[r²SCAN+rVV10] Tl2TaCl4F2 (C2/m): NN Ta–F separation = 1.90 Å, NN Ta–Cl separation = 2.45 Å, NN Tl–F separation = 3.22 Å
[r2SCAN] ZnCuTiHf (F-43m): NN Hf–Cu separation = 2.76 Å, NN Hf–Zn separation = 2.76 Å, NN Ti–Cu separation = 2.76 Å
[r2SCAN] AlNi4Y (F-43m): NN Ni–Ni separation = 2.39 Å, NN Ni–Al separation = 2.84 Å, NN Y–Ni separation = 2.85 Å
[r2SCAN] AgGdSeS (P21): NN Ag–S separation = 2.64 Å, NN Ag–Se separation = 2.69 Å, NN Gd–S separation = 2.77 Å
[r²SCAN+rVV10] ScSr2GeSe5 (Cmc21): NN Ge–Se separation = 2.38 Å, NN Sc–Se separation = 2.59 Å, NN Sr–Se separation = 3.12 Å
[r2SCAN] Cs2PuO4H2 (P-1): NN O–H separation = 0.97 Å, NN Pu–O separation = 2.16 Å, NN Cs–O separation = 3.08 Å
[r²SCAN+rVV10] CuKSe (Cmcm): NN Cu–Se separation = 2.27 Å, NN K–Se separation = 3.28 Å
[r2SCAN] RuMgEuH6 (F-43m): NN Ru–H separation = 1.70 Å, NN Eu–H separation = 2.50 Å, NN Mg–H separation = 2.50 Å
[r²SCAN+U] CsUAs2O8 (P-3m1): NN As–O separation = 1.63 Å, NN U–O separation = 2.13 Å, NN Cs–O separation = 3.38 Å
[r2SCAN] Zn2VTi3 (P4/mmm): NN Ti–Zn separation = 2.71 Å, NN Ti–V separation = 2.73 Å
[r2SCAN] Ni5V3Sb5 (C2): NN V–Ni separation = 2.34 Å, NN Ni–Sb separation = 2.45 Å
[r2SCAN] K2SnTeO6 (R3): NN Te–O separation = 1.94 Å, NN Sn–O separation = 2.07 Å, NN K–O separation = 2.59 Å
[r²SCAN+rVV10] BiLi4Cs2As (Pmm2): NN Li–Li separation = 2.55 Å, NN Li–As separation = 2.59 Å, NN Li–Bi separation = 2.81 Å, NN Cs–Li separation = 3.56 Å
[r2SCAN] PdCaGe (Pnma): NN Pd–Ge separation = 2.58 Å, NN Ca–Pd separation = 3.03 Å
[r²SCAN+rVV10] AlY6Se3 (P21/m): NN Y–Se separation = 2.78 Å, NN Y–Al separation = 3.07 Å
[r²SCAN+U] Tc2NiKO8 (C2/m): NN Tc–O separation = 1.71 Å, NN Ni–O separation = 1.99 Å, NN K–O separation = 2.78 Å
[r²SCAN+rVV10] TaTl2RbSe4 (I-42m): NN Ta–Se separation = 2.40 Å, NN Tl–Se separation = 3.18 Å, NN Rb–Se separation = 3.42 Å
[r2SCAN] RuCa2SbO6 (P21/c): NN Sb–O separation = 1.98 Å, NN Ru–O separation = 2.04 Å, NN Ca–O separation = 2.31 Å
[r²SCAN+rVV10] Au2CuBr6 (P21/c): NN Cu–Br separation = 2.41 Å, NN Au–Br separation = 2.53 Å
[r2SCAN] AlZrHf (P63/mmc): NN Hf–Al separation = 2.80 Å, NN Zr–Zr separation = 2.96 Å
[r²SCAN+U] Fr2CeCuCl6 (Fm-3m): NN Cu–Cl separation = 2.56 Å, NN Ce–Cl separation = 2.76 Å, NN Fr–Cl separation = 3.77 Å
[r2SCAN] ZnRuLa (P21/c): NN Ru–Ru separation = 2.58 Å, NN Ru–Zn separation = 2.58 Å, NN La–Ru separation = 2.63 Å
[r2SCAN] Co2Mg3Sm4 (P2/m): NN Co–Co separation = 2.34 Å, NN Sm–Co separation = 2.77 Å, NN Mg–Co separation = 3.10 Å, NN Mg–Mg separation = 3.14 Å
[r2SCAN] post-perovskite sodium magnesium fluoride: NN Mg–F separation = 1.97 Å, NN Na–F separation = 2.27 Å
[r2SCAN] Cs2S2O3 (P21/c): NN S–O separation = 1.48 Å, NN S–S separation = 2.02 Å, NN Cs–O separation = 3.05 Å
[r²SCAN+U+rVV10] Ga2CoCl8 (C2/c): NN Ga–Cl separation = 2.13 Å, NN Co–Cl separation = 2.44 Å
[r2SCAN] Sr2NiPt4Ge3 (P-4m2): NN Pt–Ge separation = 2.49 Å, NN Ni–Pt separation = 2.52 Å, NN Sr–Ni separation = 3.29 Å
[r2SCAN] Zn2PdRh (P4/mmm): NN Rh–Zn separation = 2.57 Å, NN Pd–Zn separation = 2.63 Å
[r2SCAN] Sr2Pd4Bi3 (Cmce): NN Pd–Bi separation = 2.82 Å, NN Sr–Pd separation = 3.07 Å
[r2SCAN] Zn11RhMg17 (Cm): NN Rh–Zn separation = 2.54 Å, NN Zn–Zn separation = 2.57 Å, NN Mg–Rh separation = 2.74 Å, NN Mg–Zn separation = 2.76 Å, NN Mg–Mg separation = 2.90 Å
[r2SCAN] AlCrPa (C2/m): NN Pa–Cr separation = 2.22 Å, NN Cr–Al separation = 2.57 Å
[r2SCAN] Zn6IrNiBa2 (R-3m): NN Ni–Zn separation = 2.35 Å, NN Ir–Zn separation = 2.46 Å, NN Ba–Zn separation = 3.36 Å